Q: What does PBEsol give for Zr3HfSi4 (space group Pmmn, no. 59)?
A: The calculated bandgap is 0.00 eV.

Q: What does SCAN give for Zr3HfSi4Se4 (space group I4mm, no. 107) (in the HfZr3Si4S4 lattice)?
A: The calculated bandgap is 0.00 eV.

Task: estimate the SevenNet-0 (machine-learned potential) result for Ba3Zr2Te7 (space group I4/mmm) (remark: without LO-TO splitting).
Answer: ω_max(Γ) 159 cm-1

Q: What does HSE06@PBE give for Al2GaIn3Sb6 (space group Cm, no. 8) (+0.8% equibiaxial strain in (100))?
A: The calculated bandgap is 0.57 eV.